* diamond cubic elemental silicon (space group Fd-3m), interstitial As atom, charge 0, spin 1/2, about Cs symmetry, nucleus: Si with 4 Si at 2.31 to 2.38 Å, 2.83 Å from the atom with the most spin, mean of 2 alike: DD-PBE0 on HSE06 geometries (remark: the isotropic part lacks core polarization) isotropic hyperfine interaction with the ²⁹Si nucleus -23.7 MHz, anisotropic ²⁹Si hyperfine constant b (A∥ = a + 2b) -1.46 MHz